Q: What does HSE06 give for the (001) surface of Sr4GaBi (space group C2/c) (12.3 Å film)?
A: The ionization energy is 2.6 eV.

Q: What does LDA give for substitutional tellurium on the selenium site (next to 3 Cd and 1 Mg) in MgCd$_6$ZnSe$_8$ (space group P$\bar{4}$2m) (sublattice concentration 1/16) (remark: doubtful: it includes the strain energy of another functional's geometry)?
A: The substitution energy is 0.5 eV.